Computed values

* NbRu2Al [Fm-3m], Li substituting for Nb, 25% Li: BLYP electronic density of states near the Fermi level (within about 0.4 eV) 0.670 states/eV per atom